AlGaIn2As4 (P3m1) by HSE06 hybrid DFT (remark: without LO-TO splitting) -> ω_max(Γ) 363 cm^-1
HfSnS4 (P3m1), +1.5% biaxial strain in the (0001) plane, other dimensions held by vdW-DF-C09 -> computed Eg (direct) 1.574 eV